Computed values

DFT-r2SCAN predicts that gold interstitial migration in Mo2N (I41/amd) has a Bader atomic charge of gold in the transition-state configuration of -0.97 e, a magnetic moment of Au at the transition state of 0.0 Bohr magnetons, a saddle-point relaxation volume of 26.0 Å3, a nearest gold-molybdenum distance at the transition state of 2.34 Å and a nearest gold-nitrogen distance at the transition state of 2.78 Å.
r2SCAN+rVV10 gives one Au atom on free-standing monolayer 1H-MoSe2 with one Mo vacancy (where it lands) a QB(Au) of 0.06 e, a Hirshfeld atomic spin moment, Au of 0.14 Bohr magnetons, a total magnetic moment of 3 Bohr magnetons, a shortest gold–selenium distance of 2.48 Å and a shortest gold–molybdenum distance of 2.94 Å.
DFT-r2SCAN gives Au substituting for Ti in amorphous Ti42C17N41 (site-averaged) (remark: a learned potential made the glass) a QB(Au) of 0.23 e, a Bader region volume of the Au atom of 17.8 Å3, a magnetic moment of Au of 0.0 Bohr magnetons and a separation of the gold atom from its closest neighbor of 2.08 Å.
DFT-r2SCAN gives substitutional gold on the titanium site in TiSi2 (Fddd) a net Bader charge of gold of -0.90 e, a local magnetic moment on Au of 0.0 Bohr magnetons, a relaxation volume of 3.6 Å3, a closest Au-Si contact of 2.63 Å and a closest Au-Ti contact of 3.20 Å.
DFT-r2SCAN gives Au_W at the unstable stacking fault along the 1/2[11-1] slip path on (112) in W (Im-3m) a net atomic charge of Au from Bader analysis, site nearest the fault plane of -1.07 e, a nearest-neighbour distance of Au at the site closest to the fault plane of 2.726 Å, a Q_Bader(Au), far from the fault of -1.07 e, a shortest bond length of Au in the bulk-like region away from the fault of 2.792 Å and a relaxation volume far from the fault of 1.4 Å3.
DFT-r2SCAN gives interstitially incorporated Au in amorphous Ta2N (geometry-optimized from the largest cavities, site average) (remark: a learned potential made the glass) a Bader charge of Au at the saddle point of the lowest-barrier hop of -1.24 e, an Au Bader volume in the transition state for the lowest-barrier migration hop of 22.3 Å3, an atomic magnetic moment of Au at the saddle of the minimum-barrier hop of 0.0 Bohr magnetons and a minimum Au–neighbour separation at the saddle point of the most facile hop of 2.48 Å.
r2SCAN+rVV10 predicts that Au adatom on freestanding 1H-MoS2 (monolayer) with a triple S-column vacancy around one ring (where the atom settles on the sheet) has a QB(Au) of -0.33 e, a Hirshfeld atomic spin moment, Au of 0.04 Bohr magnetons, a total magnetic moment of 1 Bohr magnetons and a shortest gold–molybdenum distance of 2.65 Å.
r2SCAN+rVV10 gives one Au atom on freestanding graphene with a single C vacancy surrounded by 3 substitutional N atoms in place of its rim atoms (where the atom settles on the sheet) a QB(Au) of 0.42 e, a Hirshfeld atomic spin moment, Au of 0.00 Bohr magnetons, a total magnetic moment of 0 Bohr magnetons and a shortest gold–nitrogen distance of 2.30 Å.
DFT-r2SCAN predicts that Au substituting for Ta in amorphous Ta75Si25 (site-averaged) (remark: a learned potential made the glass) has a QB(Au) of -1.46 e, a Bader region volume of the Au atom of 21.1 Å3, a magnetic moment of Au of 0.0 Bohr magnetons and a separation of the gold atom from its closest neighbor of 2.45 Å.
r2SCAN on r2SCAN+rVV10 geometries gives a surface Au atom (bonded to 9 Au; level with the surface's top heavy atom; one of 16 alike) of bare Au(111) slab (remark: the real surface's full reconstruction is left out) a ground-state q_Bader(Au) of -0.03 e and a final-state Bader charge of Au, including the core-hole charge of 0.28 e.
DFT-r2SCAN gives interstitially incorporated Au in amorphous Ru50Ta50 (geometry-optimized from the largest cavities, site average) (remark: a learned potential made the glass) a Bader charge of Au at the saddle point of the lowest-barrier hop of -1.07 e, an Au Bader volume in the transition state for the lowest-barrier migration hop of 20.2 Å3, an atomic magnetic moment of Au at the saddle of the minimum-barrier hop of 0.0 Bohr magnetons and a minimum Au–neighbour separation at the saddle point of the most facile hop of 2.54 Å.
DFT-r2SCAN predicts that Au migration by the vacancy mechanism in HfN (Fm-3m) (on Hf's site, paired with a vacancy of Hf) has a Bader atomic charge of gold in the transition-state configuration of 0.01 e, a magnetic moment of Au at the transition state of 0.0 Bohr magnetons, a saddle-point relaxation volume of 8.4 Å3, a nearest gold-nitrogen distance at the transition state of 2.18 Å and a nearest gold-hafnium distance at the transition state of 2.75 Å.
r2SCAN (VASP) gives Au_Al at the (111) CTB in Al (Fm-3m) a net atomic charge of Au from Bader analysis, site nearest the fault plane of -2.4 e, a d_min(Au–Al) at the site closest to the fault plane of 2.824 Å, an Au off-site displacement (site nearest the fault plane) of 0.00 Å, a Q_Bader(Au), far from the fault of -2.4 e, a minimum Au–Al distance far from the fault plane of 2.823 Å and an off-center displacement of Au far from the fault of 0.00 Å.
DFT-r2SCAN predicts that Au_Ta at the unstable stacking fault along the 1/2[1-11] slip path on (110) in Ta (Im-3m) has a net atomic charge of Au from Bader analysis, site nearest the fault plane of -1.61 e, a nearest-neighbour distance of Au at the site closest to the fault plane of 2.821 Å, a Q_Bader(Au), far from the fault of -1.64 e, a shortest bond length of Au in the bulk-like region away from the fault of 2.902 Å and a relaxation volume far from the fault of -1.9 Å3.
r2SCAN+rVV10 gives isolated Au atom on free-standing monolayer octahedral (1T) PtSe2 with one Pt site vacant (in its adsorbed configuration, reached from the upper face) a QB(Au) of 0.01 e and a shortest gold–selenium distance of 2.55 Å.
r2SCAN+rVV10 predicts that free-standing h-BN monolayer with one B vacancy and one Au adatom, at 6% biaxial tensile strain (where the atom settles on the sheet) has a QB(Au) of 0.74 e, a Hirshfeld atomic spin moment, Au of 0.78 Bohr magnetons, a total magnetic moment of 2 Bohr magnetons and a shortest gold–nitrogen distance of 2.02 Å.